First-principles data

According to RPBE//rev-vdW-DF2, decomposition of adsorbed Pt(CH3)(CO)2 to adsorbed Pt(CH3)(CO) and adsorbed CO on the Pt(111) surface (remark: this method puts whole depositions too far uphill; a ligand is bound by another atom than usual) has a ΔrE for separately adsorbed species of -0.37 eV.